First-principles data

formula	case	theory	remark	square of the thickness-mode electromechanical coupling factor k_t [%]
wurtzite GaN alloyed with Lu at 33.3% of the cation sites	stress-free, one quasi-random Ga32Lu16N48 cell	r2SCAN	not checked against measurements	9.7